Computed values

Calculations on orthorhombic TaCoSi [Cmcm, orthorhombic] with PBEsol yield a bulk modulus B0 of 250 GPa.

With PET-OMAD-S (machine-learned potential), we obtain for MgBe2Se3 [Cc] a bulk modulus B0 of 64 GPa.

With SevenNet-l3i5 (machine-learned potential), we obtain for tetragonal B4NAs2Bi [I-4, tetragonal] a bulk modulus B0 of 130 GPa.

With PET-OMAD-S (machine-learned potential), we obtain for orthorhombic GeO2 [Ama2, orthorhombic] a bulk modulus B0 of 28 GPa. When GeO2 (rutile, P42/mnm) is measured, the bulk modulus is 257.6 GPa (ultrasonics).

Calculations on Hg2Be2SSe3 [P3m1] with PBEsol yield a bulk modulus B0 of 62 GPa.

Calculations on tetragonal Fe2CoGe [P4/mmm, tetragonal] with HSE06 (remark: doubtful) yield a bulk modulus B0 of 144 GPa.

With PET-MAD-S 1.6+D3(BJ) (machine-learned potential), we obtain for HgGaI4 [P-1] a bulk modulus B0 of 11 GPa.

Calculations on tetragonal Mg3Pt2Au [P4/mmm, tetragonal] with PET-OMat-S (machine-learned potential) yield a bulk modulus B0 of 108 GPa.

With PBEsol, we obtain for trigonal CaMgPd2Si2 [P-3m1, trigonal] a bulk modulus B0 of 87 GPa.

Calculations on WTiSi2 [Imm2] with SevenNet-l3i5 (machine-learned potential) yield a bulk modulus B0 of 171 GPa.

With PBEsol, we obtain for monoclinic WP4 [C2/m, monoclinic] a bulk modulus B0 of 154 GPa.

Calculations on Hg5Se4Te [R3m] with PET-OMAD-S (machine-learned potential) yield a bulk modulus B0 of 47 GPa.